First-principles data

## orthorhombic Ti3NbN4 [Cmmm]
r2SCAN meta-GGA results
crystal density: 6.19 g/cc
formation energy with respect to competing phases: 54 meV/atom
cohesive energy Ec: 6.69 eV per atom
DOS at EF: 0.42 per eV per atom